Compound & System & Functional & Remark & Result \\
\hline
SiCl2SiCl3 adsorbed on Si/Ti-terminated Ti5Si3(0001) & - & rev-vdW-DF2 & this method missed its lab check; the program warned about an electronic state; some starts fell apart, so it may be short-lived & formation energy relative to HCl(g), SiH4(g) and H2(g) -6.79 eV \\
interstitial hydrogen near the interface of amorphous SiO2 on (-201) β-Ga2O3 & 0.1 Å into the β-Ga2O3 from interface 2, bonded to 1 O at charge +1, bonded to 1 Ga at charge -1, Fermi level at the VBM of β-Ga2O3, against H2 molecules & HISS & one site in one model; not checked against measurements & formation energy of the defect with charge q = +1 -4.95 eV \\
CH2CCHC adsorbed on Rh(100) & - & RPBE//rev-vdW-DF2 & the same calculation in rev-vdW-DF2 missed its lab check & formation energy (reference species: CH4(g), H2(g)) 5.23 eV \\
CH2CHCH on Si-terminated MnP-type RhSi(011) (cell axes b < a < c) pre-covered with 6.3 Cl/nm² & 1.58 nm² cell & RPBE//rev-vdW-DF2 & the same calculation in rev-vdW-DF2 missed its lab check on clean surfaces & formation energy (reference species: CH4(g), H2(g)) 4.61 eV; E_ads − E_ads(clean surface), positive if weaker 1.10 eV \\
SiH3SiH2SiH2 adsorbed on Si-terminated tetragonal WSi2(112) precovered with 12.9 O per nm² & 1.24 nm² cell & optB88-vdW//rev-vdW-DF2 & the same calculation in rev-vdW-DF2 missed its lab check on clean surfaces; the surface itself rearranges; may include a further rebuilding of the surface & formation energy (reference species: SiH4(g), H2(g)) -0.68 eV; E_ads − E_ads(clean surface), positive if weaker 0.41 eV \\
CCHCHCC* on Al-terminated D0₂₃ (tI16) ZrAl3(110) & - & r2SCAN+rVV10//rev-vdW-DF2 & the same calculation in rev-vdW-DF2 missed its lab check & formation energy (reference species: CH4(g), H2(g)) 7.60 eV \\
cyclo[C(O)CH2CH2CHCHCH2CH2CH] adsorbed on Pt(111) & - & r2SCAN+rVV10//rev-vdW-DF2 & the same calculation in rev-vdW-DF2 missed its lab check & formation energy relative to H2O(g), CH4(g) and H2(g) 7.43 eV \\
substitutional carbon defect (C_Si) near the Al2O3-on-SiC interface (4H polytype, (0001) plane) & 1.0 Å into the 4H-SiC from interface 1, the Si face, (0001), of 4H-SiC against Al2O3, at a site bonded to 3 C + 1 O, Fermi level at the VBM of 4H-SiC, against graphite and Si & r²SCAN & one site in one model; includes a wider rearrangement of the stack; not checked against measurements & formation energy of the defect with charge q = +2 5.30 eV; formation energy of the defect with charge q = 0 4.26 eV; formation energy of the defect with charge q = -1 7.26 eV \\
an O vacancy near the interface of Al2O3 on In-terminated InAs(001) & 3.2 Å into the amorphous Al2O3 from interface 2, the lower cation-terminated (001) face of InAs against Al2O3, at a site bonded to 3 Al, Fermi level at the VBM of InAs, against O2 molecules & HSE & one site in one model; not checked against measurements & formation energy of the defect with charge q = +1 5.36 eV \\
Ru(chd) adsorbed on Al/Ru-terminated RuAl(110) & chd: 1,3-cyclohexadiene & optB88-vdW//rev-vdW-DF2 & the same calculation in rev-vdW-DF2 missed its lab check & formation energy relative to Ru(s), CH4(g) and H2(g) 5.64 eV \\
Y on Hf's site near the interface of amorphous HfO2 on amorphous InGaZn4O7 & 0.7 Å into the amorphous HfO2 from interface 1, at a site bonded to 5 O, Fermi level at the VBM of amorphous InGaZn4O7, against hcp Y and hcp Hf & HISS & one site in one model; a hybrid's energy for a metal is a doubtful reference; not checked against measurements & formation energy of the defect with charge q = +1 -0.19 eV; formation energy of the defect with charge q = -1 4.15 eV \\
Ir(CO) on the (100) surface of iridium & - & optB88-vdW//rev-vdW-DF2 & the same calculation in rev-vdW-DF2 missed its lab check & formation energy relative to Ir(s), CH4(g), H2O(g) and H2(g) 1.25 eV \\
hydrogen interstitial near the h-BN–1L WSe2 interface & 0.5 Å into the monolayer WSe2 from interface 2, bonded to 1 N at charge +1, bonded to 1 B at charge -1, Fermi level at the VBM of monolayer WSe2, against H2 molecules & HSE06+D3(BJ) & one site in one model; includes a wider rearrangement of the stack; not converged with the cell's size; not checked against measurements & formation energy of the defect with charge q = +1 0.38 eV \\
O monovacancy near the interface of SnO(001) capped with amorphous Al2O3 & 2.6 Å into the amorphous Al2O3 from interface 2, at a site bonded to 3 Al, Fermi level at the VBM of SnO, against O2 molecules & r2SCAN+rVV10 & one site in one model; a lower structure may be missing; not checked against measurements & formation energy of the defect with charge q = +2 6.51 eV \\
interstitial oxygen near the interface between amorphous Al2O3 and the underlying amorphous In3GaZn2O8 & 1.3 Å into the amorphous Al2O3 from interface 1, bonded to 2 O at charge +2, bonded to 3 Al at charge -2, Fermi level at the VBM of amorphous In3GaZn2O8, against O2 molecules & r²SCAN & one site in one model; includes a wider rearrangement of the stack; not checked against measurements & formation energy of the defect with charge q = +1 1.01 eV \\
V_Ga close to the coherent Al0.25Ga0.75N/GaN(0001) heterointerface, Al0.25Ga0.75N strained to GaN & 3.6 Å into the GaN from interface 1, the Ga face, (0001), of GaN against Al0.25Ga0.75N, at a site bonded to 4 N, Fermi level at the VBM of GaN, against α-Ga & HSE & one site in one model; a hybrid's energy for a metal is a doubtful reference; not checked against measurements & formation energy of the defect with charge q = 0 7.85 eV; formation energy of the defect with charge q = -1 9.24 eV; formation energy of the defect with charge q = -2 11.06 eV; formation energy of the defect with charge q = -3 13.27 eV \\
SiH3SiH2(ads) on F-precovered Mo(321) with an F areal density of 10.8 × 10^14 cm⁻² & 1.11 nm² cell & r2SCAN+rVV10//rev-vdW-DF2 & the same calculation in rev-vdW-DF2 missed its lab check on clean surfaces; an adsorbed state may be short-lived & formation energy (reference species: SiH4(g), H2(g)) -1.05 eV \\
atomic nitrogen adsorbed on ruthenium (0001) with CO preadsorbed at 9.8 per nm² & 1.02 nm² cell & RPBE//rev-vdW-DF2 & the same calculation in rev-vdW-DF2 missed its lab check on clean surfaces & formation energy (reference species: NH3(g), H2(g)) 0.76 eV; E_ads − E_ads(clean surface), positive if weaker 0.70 eV \\
adsorbed CH on the Al/Cu-terminated (001) facet of the η2 phase of CuAl (lattice parameters a > c > b) & - & optB88-vdW//rev-vdW-DF2 & the same calculation in rev-vdW-DF2 missed its lab check & formation energy (reference species: CH4(g), H2(g)) 1.30 eV \\
a P vacancy near the interface of pseudomorphic In0.5Ga0.5P on GaAs(001) & 3.5 Å into the In0.5Ga0.5P from interface 1, at a site bonded to 2 Ga + 2 In, Fermi level at the VBM of GaAs, against black P & HSE & one site in one model; includes a wider rearrangement of the stack; not checked against measurements & formation energy of the defect with charge q = -2 5.21 eV \\
atomic C adsorbed on Al/Cu-terminated θ-CuAl2(101) & - & rev-vdW-DF2 & this method missed its lab check; the surface itself rearranges & formation energy (reference species: CH4(g), H2(g)) 2.19 eV \\
SiHI2 adsorbed on Si-terminated IrSi(011) (axes b < a < c) precovered with 4.4 PF3 per nm² & 1.57 nm² cell & RPBE//rev-vdW-DF2 & the same calculation in rev-vdW-DF2 missed its lab check on clean surfaces; an adsorbed state may be short-lived & formation energy relative to HI(g), SiH4(g) and H2(g) 0.57 eV; E_ads − E_ads(clean surface), positive if weaker 2.88 eV \\
SiCl3 adsorbed on Ni-terminated δ-Ni2Si(100) (axes b < a < c) precovered with 3.8 SiCl per nm² & 1.05 nm² cell & rev-vdW-DF2 & this method missed its lab check on clean surfaces & formation energy relative to HCl(g), SiH4(g) and H2(g) -4.06 eV; E_ads − E_ads(clean surface), positive if weaker -0.10 eV \\
interstitial F in amorphous In-Ga-Zn oxide (In:Ga:Zn = 2:3:1) & at a site where it rests at charge -1 as a fluoride ion, with F bonded to Ga at 1.99 Å, Ga at 1.99 Å, Fermi level at the conduction band minimum, against ½F2 & HISS & a learned potential made the glass; not checked against measurements; one site in one model; may include the glass's own relaxation & formation energy at charge -1 -3.72 eV \\